Compound, Space group, Theory, Theoretical band gap [eV]
ZnSnPb₂S₄, Pm, HSE06, 1.92